Calculations on Al2 Pd5 Pt1 (I4/mmm) with WC (remark: doubtful: it includes the strain energy of another functional's geometry) yield a formation energy of -0.64 eV/atom. Calculations on Re substituting for Ag in L12 Pt3Ag (Pm-3m) (1 in 8) with r2SCAN yield an electronic DOS in a window of about ±0.4 eV centered on the Fermi energy of 0.869 states/eV per atom. With LDA, we obtain for Ni_Cr in Al2 Cr1 Cu1 (P4/mmm) (1 in 8) (remark: doubtful: it includes the strain energy of another functional's geometry) a substitution energy E_sub of -0.91 eV. Calculations on CaLaZn (I4mm) with HSE06 yield an electronic DOS in a window of about ±0.4 eV centered on the Fermi energy of 0.808 states/eV per atom.